Calculated properties

When MgK2ZnH5F (#107) is calculated with RPA@r2SCAN (remark: doubtful: the cell and its end members may not have kept one structure), the energy of mixing ΔE_mix (reference states: MgK2ZnF6 and MgK2ZnH6, both in space group Fm-3m) is -1.971 meV atom⁻¹.

When MgK2ZnH4F2 (#139) is calculated with r2SCAN+D4 (remark: doubtful: the cell and its end members may not have kept one structure), the energy of mixing ΔE_mix (reference states: MgK2ZnF6 and MgK2ZnH6, both in space group Fm-3m) is -4.503 meV atom⁻¹.

When MgK2ZnH2F4 (#139) is calculated with PET-MAD-S 1.6 (machine-learned potential) (remark: doubtful: the cell and its end members may not have kept one structure), the energy of mixing ΔE_mix (reference states: MgK2ZnF6 and MgK2ZnH6, both in space group Fm-3m) is -34.80 meV atom⁻¹.